Simulation summary

Y2Rh5As2 [P4/mmm], Ag substituting for Rh (14-fold site), 1 in 20 by HSE06 (remark: doubtful: it includes the strain energy of another functional's geometry) => substitution energy E_sub 0.28 eV
Rb2InGaAs2O [Cm, No. 8] by mTASK => conduction-band effective mass 0.35 mₑ
ordered PbS0.2Te0.2Se0.6 [Imm2, No. 44] by GFN1-xTB (tight binding) => volume 26.4 Å3/atom
Co20Al3B6 [Fm-3m, No. 225], substitutional N impurity at the B site (NB), 1 in 6 by OFR2 => DOS within ~0.4 eV of EF 0.940 states/eV per atom, degree of spin polarisation around EF -40.15 %, cell spin magnetic moment 17.74 μB, largest on-site spin moment 1.239 μB
NbSnS3Se [P3m1, No. 156] by r2SCAN+D3(BJ) => a-axis length 3.558 Å, lattice parameter c 23.95 Å
nickel molybdate(110) slab [Cmcm, No. 63], 14.1 Å film by r2SCAN+rVV10 (remark: doubtful: it includes the strain energy of another functional's geometry) => surface energy γ 2.41 J/m²
Ti2VSi2(100) slab [P4/mbm, No. 127], 6.4 Å film by r2SCAN => calculated energy band gap 0.00 eV
Sc3CuO6 [P-1, No. 2] by PBEsol (remark: doubtful) => hole effective mass (harmonic mean over directions) 1.207 mₑ